DFT results

Q: What does DFT-PBEsol give for CsCuCdSe2 (space group Cmme, no. 67)?
A: The formation energy per atom is -0.7 eV per atom.

Task: estimate the DFT-r2SCAN result for Mg4AuTl (space group I422, no. 97).
Answer: formation energy per atom -0.2 eV per atom

Q: What does AM05 give for Cs2AuCl (space group Cmcm, no. 63) (remark: doubtful: it includes the strain energy of another functional's geometry)?
A: The formation energy per atom is -1.1 eV per atom.

Task: estimate the DFT-r2SCAN result for V2Ru2Co3Pt (space group Fmmm).
Answer: formation energy per atom -0.1 eV per atom